Calculations on the (100) surface of Rb4KF5 [I4/mmm] (7.9 Å film) with GAM yield an ionization potential of 5.33 eV. With HSE06+D3(BJ), we obtain for a chlorine dopant on a sulfur site (Cl_{S}) (site 2 of 2) in Hf2TaS4Se2 [P-3m1, no. 164] (1 in 16) a density of states within about 0.4 eV of the Fermi level of 0.275 states/eV per atom. With HSE, we obtain for a silver dopant on a rhodium site (Ag_{Rh}) (next to 8 Ti) in intermetallic Ti3MoRh2 [P-3m1, no. 164] (1 in 12) a substitution energy of 3.43 eV. Calculations on a (010) slab of In4GaAs3Sb2 [Cm, no. 8] (8.7 Å film) with PBEsol+D3(BJ) (remark: doubtful: it includes the strain energy of another functional's geometry) yield a surface energy of 0.73 J/m2. With r2SCAN+SOC, we obtain for a tin dopant on a silicon site (Sn_{Si}) (4-fold site) in CoPdGe2Si2 [R3m, no. 160] (1 in 8) (remark: doubtful: it includes the strain energy of another functional's geometry) a substitution energy of 0.47 eV. Calculations on a (100) slab of Cd3Zn2S3Te2 [I-4m2, no. 119] (6.3 Å film) with N12 (remark: doubtful: it includes the strain energy of another functional's geometry) yield a surface energy of 0.26 J/m2. With HSE, we obtain for a (10-10) slab of potassium silver nickel bromide K2AgNiBr6 [R-3, no. 148] (4.2 Å film) an electron affinity of 6.71 eV. Calculations on a neutral vacant aluminum site (Va_{Al}) (next to 12 Al, 1 Ca and 1 Rh) in intermetallic CaRhAl11 [P-1, no. 2] (26-atom cell, from the pure elements) with r2SCAN+SOC (remark: doubtful: it includes the strain energy of another functional's geometry) yield a formation energy of 0.86 eV. Calculations on a (11-20) slab of intermetallic Ru2PtAg [R3m, no. 160] (5.4 Å film) with HSE yield a work function of 4.55 eV. With r²SCAN, we obtain for a neutral copper-on-gold antisite defect (Cu_{Au}) (site 3 of 3) in intermetallic MnAu5Cu2 [Pbam, no. 55] (32-atom cell, from the pure elements) a formation energy of 0.23 eV. Calculations on a (100) thin film of intermetallic RhNi3 (about 8 Å thick ({0001} on the underlying hexagonal axes), with Pd for the outermost Ni) with MGGAC yield a work function of 5.15 eV. Calculations on Sc substituting for Ti in Ti2NbSi2 [P4/mbm] (1 in 12) with r2SCAN+rVV10 yield a density of states within about 0.4 eV of the Fermi level of 0.517 states/eV per atom. Calculations on the strontium yttrium telluride Sr4YTe5 [I4/m, no. 87] with r²SCAN yield a formation energy of -1.90 eV/atom. With AM05, we obtain for the scandium indium gallium nitride Sc6InGaN8 [C2, no. 5] (remark: doubtful: it includes the strain energy of another functional's geometry) an energy of mixing from Sc3InN4 and Sc3GaN4 in the C2/c structure of 7.200 meV/atom. Calculations on BaMnS2O8 [R-3, no. 148] with HSE yield a computed widest gap near the Fermi level of 6.308 eV, a computed gap between filled and empty levels of 6.308 eV and a largest spin moment on one atom of 4.514 μB. Calculations on the lanthanum iridium telluride La6IrTe2 [P-62m, no. 189] with GGA-PBEsol yield a formation energy of -0.92 eV/atom.